Computed values

compound, space group, system, method, remark, result
interstitial F in amorphous InGaZnO4 of low density (4.75 g/cm³), -, "charge -1, as a fluoride ion, with F bonded to In at 2.17 Å, In at 2.25 Å", DFT-r2SCAN, a learned potential made the glass, "ω_max of the defect (harmonic, host fixed) 333 cm⁻¹; Bader effective charge of that F -0.80 e"
the gas-phase dissociative ionization e⁻ + CFI3 → CI3 + F⁺ + 2 e⁻, -, -, CCSD(T)//ωB97X-D3(BJ), -, thermodynamic threshold (T = 0 K) 21.48 eV
gallium arsenide, -, "chromium atom occupying a gallium lattice site (CrGa), total spin moment of 3 μB in the 0 charge state and 4 μB in the -1 charge state", HISS + one-dimensional multiphonon theory with HSE06 coupling, "from an extrapolated curve; other routes probably dominate; such values missed their lab check badly, and real capture can be far faster", hole capture cross section by direct multiphonon emission at 300 K for the defect in charge state -1 3.9e-17 cm²
gallium nitride, "P63mc, #186", "hexagonal wurtzite, shear plane (11-20), shear direction [0001], cell otherwise free to deform", DFT-r2SCAN, past the first instability in r2SCAN, "lowest phonon frequency at 35% shear strain (small-supercell wavevectors, translational modes excluded, negative if imaginary) 0.88 THz"
gaseous ZrO(OH), -, name: hydroxooxozirconium, binary-encounter-Bethe (BEB) theory on Hartree-Fock orbitals with an ωB97M-V threshold, not checked against measurements; Hartree-Fock's electronic state may differ from DFT's, 50 eV total electron ionisation (EI) cross-section 7.42 Å²; 70 eV total electron ionisation (EI) cross-section 7.84 Å²; 100 eV total electron ionisation (EI) cross-section 7.74 Å²; 200 eV total electron ionisation (EI) cross-section 6.35 Å²; 500 eV total electron ionisation (EI) cross-section 3.87 Å²; 1000 eV total electron ionisation (EI) cross-section 2.38 Å²
gaseous BCl2(dmp), -, name: dichloro(3-dimethylaminopropyl)borane, binary-encounter-Bethe (BEB) theory on Hartree-Fock orbitals with an ωB97M-V threshold, not checked against measurements, total electron-impact ionization cross section at the peak 22.7 Å²; E(σ_max) for electron-impact ionization 74 eV
an isolated pair of neutral F and W atoms, -, "lowest electronic state found, relative to the separate atoms", scalar-relativistic MP2, "not checked against measurements; lacks spin-orbit coupling, which matters here", interatomic potential at 1.4 Å 1.344 eV; interatomic potential at 1.5 Å -1.919 eV; interatomic potential at 1.6 Å -3.698 eV
reaction 2 NH2* → NH3* + NH* on Mo/N-terminated β-Mo2N(001), -, -, r²SCAN+rVV10//rev-vdW-DF2, not checked against measurements; the program warned about an electronic state, ΔrE for separately adsorbed species 0.11 eV
gaseous SiBr2I, -, name: dibromoiodosilyl radical, CCSD(T)//ωB97X-D3(BJ), -, adiabatic ionization energy (AIE) 7.43 eV
Σ9 (5 5 11)/(1 1 13)[1-10] asymmetric tilt grain boundary in diamond-cubic Si, -, -, DFT-PBEsol, "from thin grains and few k-points, so it can be tenths of an eV off; a lower structure may exist", highest occupied level relative to the bulk VBM -0.10 eV; lowest unoccupied state energy referenced to the bulk conduction-band minimum 0.08 eV
P substituting for Cu at the (211) twin boundary in θ-CuAl2, -, one solute atom per 0.74 nm², RPBE, not checked against measurements, "ΔW_sep per solute atom (Rice-Wang), solute at the most stable site of either fracture surface, negative for embrittlement -1.18 eV"
a-HfO2 (6.7 OH/nm²), -, "reaction O-H* + Hf(MeCp)2Me(OMe) → O-Hf(MeCp)2Me* + MeOH (Hf(MeCp)2Me(OMe) = methoxo(methyl)bis(methylcyclopentadienyl)hafnium) at a full inhibitor layer of butanethiol (bound by BuSH + OH* → C4H9S* + H2O; 3.3 per nm²), in-plane cell area 1.19 nm²", rev-vdW-DF2//r²SCAN+rVV10, "not checked against measurements; a surface atom is drawn up, over an unknown barrier; one patch of a glass that a learned potential made; other bonds change too; the separated products may be too high", overall energy change of reaction from isolated reactants to isolated products 0.77 eV